Simulation summary

Formula & Space group & Method & Lattice parameter a [Å] & b-axis length [Å] & c lattice constant [Å] \\
\hline
GaO4Ta & #60 & DFT (r2SCAN) & 4.504 & 11.59 & 4.851 \\